{"formula": "manganese bromide", "sg": "No. 12", "case": "-0.8% biaxial strain in the (001) plane", "xc": "r2SCAN+rVV10", "longest distance from Br to its first shell of neighbours [Å]": 2.679, "strain normal to the (001) plane [%]": 0.545}
{"formula": "Cs2Ge2Br3I3", "sg": "No. 47", "case": "at 1 GPa", "xc": "DFT (PBE)", "longest distance from Br to its first shell of neighbours [Å]": 2.890, "change in volume [%]": -4.375}
{"formula": "Cs2ClBr", "sg": "No. 12", "case": "+0.8% biaxial strain in the (001) plane", "xc": "DFT (PBE)", "longest distance from Br to its first shell of neighbours [Å]": 3.693, "strain normal to the (001) plane [%]": -0.641}
{"formula": "Ca6As2Cl3Br3", "sg": "No. 47", "case": "-3% biaxial strain in the (001) plane", "xc": "DFT (PBEsol)", "longest distance from Br to its first shell of neighbours [Å]": 2.917, "strain normal to the (001) plane [%]": 0.795}
{"formula": "lead(II) bromide", "sg": "No. 64", "case": "+3% biaxial strain in the (001) plane", "xc": "r2SCAN+rVV10", "longest distance from Br to its first shell of neighbours [Å]": 3.066, "strain normal to the (001) plane [%]": -3.534}
{"formula": "SiS2-type beryllium bromide", "case": "-3% uniaxial strain along [001]", "xc": "PBE+D3(BJ)", "longest distance from Br to its first shell of neighbours [Å]": 2.181, "mean transverse strain [%]": 0.726}
{"formula": "VBrCl", "sg": "No. 8", "case": "+1% uniaxial strain along [100]", "xc": "PBE+D3(BJ)", "longest distance from Br to its first shell of neighbours [Å]": 2.594, "mean transverse strain [%]": -0.218}
{"formula": "SeBr", "sg": "Aea2", "case": "-0.8% biaxial strain in the (010) plane", "xc": "rev-vdW-DF2", "longest distance from Br to its first shell of neighbours [Å]": 2.468, "strain normal to the (010) plane [%]": 0.380}
{"formula": "Cs2Ge2Cl3Br3", "sg": "No. 8", "case": "at 2 GPa", "xc": "DFT (PBEsol)", "longest distance from Br to its first shell of neighbours [Å]": 2.636, "change in volume [%]": -8.897}
{"formula": "demicheleite-(Br) (BiSBr)", "sg": "Pnma", "case": "-2.4% uniaxial strain along [001]", "xc": "PBE+D3(BJ)", "longest distance from Br to its first shell of neighbours [Å]": 3.036, "mean transverse strain [%]": 0.770}
{"formula": "Rb3Ge3Br2ClI6", "sg": "No. 8", "case": "-0.75% biaxial strain in the (001) plane", "xc": "DFT (PBEsol)", "longest distance from Br to its first shell of neighbours [Å]": 2.554, "strain normal to the (001) plane [%]": 0.888}
{"formula": "Br2Cl3F3", "sg": "Cm", "case": "-3.6% uniaxial strain along [010]", "xc": "PBE+D3(BJ)", "longest distance from Br to its first shell of neighbours [Å]": 2.207, "mean transverse strain [%]": 0.213}
{"formula": "Be4I5Br3", "sg": "No. 1", "case": "-1.5% biaxial strain in the (001) plane", "xc": "r2SCAN+D3(BJ)", "longest distance from Br to its first shell of neighbours [Å]": 2.194, "strain normal to the (001) plane [%]": 1.147}
{"formula": "Cd3Br4Cl2", "sg": "No. 2", "case": "-3.6% biaxial strain in the (100) plane", "xc": "r2SCAN+D3(BJ)", "longest distance from Br to its first shell of neighbours [Å]": 2.758, "strain normal to the (100) plane [%]": 3.179}
{"formula": "Ru2PS2Br", "sg": "No. 4", "case": "+1.5% biaxial strain in the (001) plane", "xc": "DFT-LDA", "longest distance from Br to its first shell of neighbours [Å]": 2.692, "strain normal to the (001) plane [%]": -0.652}
{"formula": "SnBr2", "sg": "Pnma", "case": "-1.2% biaxial strain in the (001) plane", "xc": "rev-vdW-DF2", "longest distance from Br to its first shell of neighbours [Å]": 2.921, "strain normal to the (001) plane [%]": 1.482}
{"formula": "YTaBr2Cl6", "sg": "P1", "case": "-0.5% uniaxial strain along [001]", "xc": "PBE+D3(BJ)", "longest distance from Br to its first shell of neighbours [Å]": 2.610}
{"formula": "Sn2AsBr", "sg": "No. 31", "case": "-2% biaxial strain in the (010) plane", "xc": "rev-vdW-DF2", "longest distance from Br to its first shell of neighbours [Å]": 2.916, "strain normal to the (010) plane [%]": 1.265}
{"formula": "Li4Cl3Br", "sg": "No. 12", "case": "-1.5% biaxial strain in the (001) plane", "xc": "DFT (PBEsol)", "longest distance from Br to its first shell of neighbours [Å]": 2.651, "strain normal to the (001) plane [%]": 0.996}
{"formula": "In2PBr", "sg": "No. 31", "xc": "PBE+D3(BJ)", "longest distance from Br to its first shell of neighbours [Å]": 2.759}
{"formula": "VAsBr", "sg": "No. 65", "case": "at 3 GPa", "xc": "DFT (PBEsol)", "longest distance from Br to its first shell of neighbours [Å]": 2.550, "change in volume [%]": -3.987}
{"formula": "Cs2Pb2Br3I3", "sg": "No. 65", "case": "+1.5% biaxial strain in the (010) plane", "xc": "DFT (PBEsol)", "longest distance from Br to its first shell of neighbours [Å]": 3.037, "strain normal to the (010) plane [%]": -0.302}
{"formula": "MoTe4Br", "sg": "No. 2", "xc": "r2SCAN+D3(BJ)", "longest distance from Br to its first shell of neighbours [Å]": 3.219}
{"formula": "Cs2Sn2Cl3Br3", "sg": "No. 25", "case": "+1.2% biaxial strain in the (001) plane", "xc": "r2SCAN meta-GGA", "longest distance from Br to its first shell of neighbours [Å]": 3.122, "strain normal to the (001) plane [%]": -1.124}